Calculated properties

Ti2GaN (R3m) | hybrid DFT (HSE06) | density of states within about 0.2 eV of the Fermi level: 0.325 states/eV per atom | mean Fermi velocity: 4.650 10⁵ m/s
NiLi5 (P-62m, no. 189), in the Li5Pd lattice | hybrid DFT (HSE06) | density of states within about 0.2 eV of the Fermi level: 0.315 states/eV per atom
PtCaBN (P4/nmm, no. 129), in the CaNiBN lattice | rMS-RPBEl | density of states within about 0.2 eV of the Fermi level: 0.111 states/eV per atom
ZnHf2N (P63/mmc, no. 194), at p = 1.5 GPa | SCAN+rVV10 | density of states within about 0.2 eV of the Fermi level: 0.371 states/eV per atom
Zn3SSe2 (Immm, no. 71) | hybrid DFT (HSE06) | density of states within about 0.2 eV of the Fermi level: 0.052 states/eV per atom
Ta6O (C2/m, no. 12), (001) biaxial strain, ε∥ = +2.4%, ε⊥ = 0 | hybrid DFT (HSE06) | density of states within about 0.2 eV of the Fermi level: 0.418 states/eV per atom | energy relative to the unstrained cell: 28.70 meV/atom | mean in-plane stress, positive in tension: 11.17 GPa
AlZnNb4C2 (P-6m2, no. 187) | DFT (PBEsol) | density of states within about 0.2 eV of the Fermi level: 0.449 states/eV per atom | shear modulus (Hill average): 105.3 GPa | Young's modulus (Hill average): 263.4 GPa | elastic constant C11: 331.2 GPa | elastic constant C12: 97.48 GPa | elastic constant C13: 116.6 GPa
In2Pt6N (Fm-3m, no. 225) | HISS | density of states within about 0.2 eV of the Fermi level: 0.305 states/eV per atom
GaSrN (P4/nmm, no. 129), -2% [100] uniaxial strain | optB88-vdW | density of states within about 0.2 eV of the Fermi level: 0.167 states/eV per atom | energy relative to the unstrained cell: 2.149 meV/atom | uniaxial stress, positive in tension: -1.942 GPa
V2TiScP2 (I4mm, no. 107) | DFT (PBEsol) | density of states within about 0.2 eV of the Fermi level: 0.386 states/eV per atom | shear modulus (Hill average): 98.49 GPa | Young's modulus (Hill average): 247.5 GPa | elastic constant C11: 249.6 GPa | elastic constant C12: 152.5 GPa | elastic constant C13: 95.27 GPa
VTa5 (P4/mmm, no. 123), +3% [110] uniaxial strain | rev-vdW-DF2 | density of states within about 0.2 eV of the Fermi level: 1.457 states/eV per atom | energy relative to the unstrained cell: 8.011 meV/atom | uniaxial stress, positive in tension: 4.688 GPa
Ag3BaGe (I4mm, no. 107) | DFT (LDA) | density of states within about 0.2 eV of the Fermi level: 0.397 states/eV per atom
RhIrBaO6 (P312, no. 149), +0.5% [0001] uniaxial strain | LAK | density of states within about 0.2 eV of the Fermi level: 0.375 states/eV per atom
B2 rhodium aluminide | vdW-DF-cx | density of states within about 0.2 eV of the Fermi level: 0.319 states/eV per atom | mean Fermi velocity: 5.195 10⁵ m/s
RbKPb2Sb2 (P4mm) | DFT (r2SCAN) | density of states within about 0.2 eV of the Fermi level: 0.331 states/eV per atom
Co5MnAs (P4/mmm, no. 123) | DFT (r2SCAN) (remark: doubtful: it relaxed to a cell whose proportions differ from the given one's by over 8%) | density of states within about 0.2 eV of the Fermi level: 0.678 states/eV per atom | spin polarisation near the Fermi level: -49.09 % | elastic constant C11: 130.4 GPa | elastic constant C12: 136.1 GPa | elastic constant C13: 122.8 GPa | elastic constant C33: 173.5 GPa
LaFe2Ge2 (I4/mmm) | TASK | density of states within about 0.2 eV of the Fermi level: 0.657 states/eV per atom
RhAsO4 (Cmmm) | DFT (PBEsol) | density of states within about 0.2 eV of the Fermi level: 0.199 states/eV per atom | Drude plasma energy (mean over directions): 1.680 eV | resistivity times mean free path, ρλ (mean over directions): 50.80 10⁻¹⁶ Ω m²
RhNbTa2 (P4/mmm, no. 123) | LDA (VWN)+SOC | density of states within about 0.2 eV of the Fermi level: 0.789 states/eV per atom | mean Fermi velocity: 3.768 10⁵ m/s
Al3Cu4Ti (P4/mmm, no. 123) | N12 | density of states within about 0.2 eV of the Fermi level: 0.371 states/eV per atom
anti-CdI2-type dititanium oxide, sheared by +1.5% between the [11-20] and [1-100] axes | hybrid DFT (HSE06) | density of states within about 0.2 eV of the Fermi level: 0.246 states/eV per atom | mean Fermi velocity: 5.344 10⁵ m/s | energy relative to the unstrained cell: 1.044 meV/atom | shear stress: 1.980 GPa
W2Ta (Cmcm, no. 63) | HSEsol+SOC | density of states within about 0.2 eV of the Fermi level: 0.352 states/eV per atom
Al6CuRh (Cmmm, no. 65) | DFT (r2SCAN) | density of states within about 0.2 eV of the Fermi level: 0.367 states/eV per atom
ZnPdCa (Imma, no. 74) | r2SCAN+rVV10+SOC | density of states within about 0.2 eV of the Fermi level: 0.509 states/eV per atom